crystal & symmetry & case & theory & direction-averaged lattice thermal conductivity at 300 K from the phonon BTE with a machine-learning interatomic potential [W/m-K] & phonon thermal conductivity in the direction of highest conductivity at 300 K from Boltzmann transport calculations with an ML potential [W/m-K] & LTC in the most thermally resistive direction at 300 K from the phonon Boltzmann equation with MLIP force constants [W/m-K] & ratio of largest to smallest principal lattice thermal conductivity at 300 K from the phonon Boltzmann equation with a machine-learnt potential & MLIP-BTE average κ$_{lat}$ at 300 K with no isotope scattering [W/m-K] & average phonon broadening relative to mode frequency at 300 K from the BTE with a machine-learning force field [%] \\
\hline
TiWFeCoZnAs$_3$ & R3m & temperature: 300 & Boltzmann equation in PET-MAD, on a structure that the potential relaxed and DFT didn't & 7.91 & 9.54 & 4.65 & 2.05 & 7.99 & 0.91 \\
CuAsS & Pnma & temperature: 300 & Boltzmann equation in PET-MAD, on a structure that the potential relaxed and DFT didn't & 7.46 & 9.22 & 6.00 & 1.54 & 7.50 & 2.15 \\